When Ba5Cu2In [I4/mcm] is calculated with r2SCAN, the Re εr at 633 nm wavelength is -5.1 and the absorptive part ε2 of the complex permittivity for 633 nm light is 11.

We ran r2SCAN+rVV10 on La2InBi5 [Cmmm] and found that its Re εr at 633 nm wavelength is -10 and its absorptive part ε2 of the complex permittivity for 633 nm light is 23.

We ran r2SCAN on V3Cr2Ga [P4/mmm] and found that its Re εr at 633 nm wavelength is 15 and its absorptive part ε2 of the complex permittivity for 633 nm light is 24.

When Sr2LaAg6 [P6/mmm] is calculated with r2SCAN, the Re εr at 633 nm wavelength is -9.1 and the absorptive part ε2 of the complex permittivity for 633 nm light is 13.

When YPd5Au2 [Pbam] is calculated with r2SCAN, the Re εr at 633 nm wavelength is -4.8 and the absorptive part ε2 of the complex permittivity for 633 nm light is 19.

We ran r2SCAN on Ti2Ga2Al [P4/m] and found that its Re εr at 633 nm wavelength is 3.6 and its absorptive part ε2 of the complex permittivity for 633 nm light is 21.

When Hf3NbC4 [Cmmm] is calculated with r2SCAN, the Re εr at 633 nm wavelength is 9.5 and the absorptive part ε2 of the complex permittivity for 633 nm light is 9.6.

We ran r2SCAN on Pt8In2P [P4/mmm] and found that its Re εr at 633 nm wavelength is -4.5 and its absorptive part ε2 of the complex permittivity for 633 nm light is 34.

We ran r2SCAN on Mg4Ni3In8 [P-4m2] and found that its Re εr at 633 nm wavelength is -19 and its absorptive part ε2 of the complex permittivity for 633 nm light is 16.

We ran r2SCAN on PrRuGe [P4/nmm] and found that its Re εr at 633 nm wavelength is 8.6 and its absorptive part ε2 of the complex permittivity for 633 nm light is 17.

We ran r2SCAN on Hf2Pt9Cu [P4/mmm] and found that its Re εr at 633 nm wavelength is 9.5 and its absorptive part ε2 of the complex permittivity for 633 nm light is 39.

We ran r2SCAN+rVV10 on Tl3AsPo3 [R3m] and found that its Re εr at 633 nm wavelength is 14 and its absorptive part ε2 of the complex permittivity for 633 nm light is 16.

We ran r2SCAN on Ti6SnSb [Pm-3] and found that its Re εr at 633 nm wavelength is -1.3 and its absorptive part ε2 of the complex permittivity for 633 nm light is 22.

We ran r2SCAN on Ag3IF3 [C2/m] and found that its Re εr at 633 nm wavelength is 0.21 and its absorptive part ε2 of the complex permittivity for 633 nm light is 3.9.

We ran r2SCAN on ordered Sr0.5Ca0.5AuIn2 [Amm2] and found that its Re εr at 633 nm wavelength is -1.2 and its absorptive part ε2 of the complex permittivity for 633 nm light is 21.

When ScVFe [Imma] is calculated with r2SCAN, the Re εr at 633 nm wavelength is -5.0 and the absorptive part ε2 of the complex permittivity for 633 nm light is 24.